DFT-r2SCAN run on Fr2Li3Br5 (C2/m) finished: ε∞ (isotropic average) = 2.800, long-wavelength refractive index n∞ averaged over polarisation directions = 1.673
DFT-PBEsol run on ordered Si₀.₅Sn₀.₅ (P6₃mc, #186), +2% biaxial strain in the (0001) plane finished: lowest q = 0 optical phonon frequency ν_opt (minus sign if imaginary) = 28.31 cm⁻¹
DFT-HSE06 run on RhPdCuAl intermetallic (F-43m, #216), +3% biaxial strain in the (111) plane, other dimensions held finished: calculated band gap = 0.0 eV
LAK run on SnPbGe₂Si₈ (P1, #1) (remark: doubtful: it includes the strain energy of another functional's geometry) finished: mixing energy relative to SnGeSi₄ and PbGeSi₄ in the Cm structure = 0.491 meV per atom
SevenNet-0 (machine-learned potential) run on Ti2NiB2 (P4/mbm) finished: lowest q = 0 optical phonon frequency ν_opt (minus sign if imaginary) = 131.0 cm⁻¹
DFT-r2SCAN run on magnesium copper arsenide (MgCuAs) (P4/nmm, #129) finished: length of lattice vector a = 3.961 Å, c-axis lattice parameter = 6.269 Å, crystallographic density Dx = 5.497 g cm⁻³, mean nearest-neighbor separation = 2.582 Å, mean separation ⟨d⟩ between arsenic and its 9 closest neighbors = 2.684 Å [lab value: a = 3.953, c = 6.225 Å (C38)]
DFT-HSE06 run on WMoO6 (R3m), at 6 GPa finished: calculated band gap = 3.3 eV
DFT-PBEsol run on WRh₂Al intermetallic (P4/mmm, #123) (remark: without LO-TO splitting) finished: highest Γ-point phonon frequency = 346 cm⁻¹
DFT-PBEsol run on ordered Sn₀.₄Si₀.₅Ge₀.₁ (Imm2, #44) finished: average volume per atom = 26 Å³ per atom
DFT-HSE06 run on B₂NP (P-4m2, #115), +3% biaxial strain in the (110) plane, other dimensions held finished: calculated min. direct gap = 2.266 eV
r2SCAN+SOC run on ordered Mg₁.₅Zn₀.₅Ag (P4/mmm, #123) finished: E_f = -0.2 eV atom⁻¹
GW (G0W0 from HSE06) run on Tl3TeBr (C2/m) finished: calculated band gap = 1.2 eV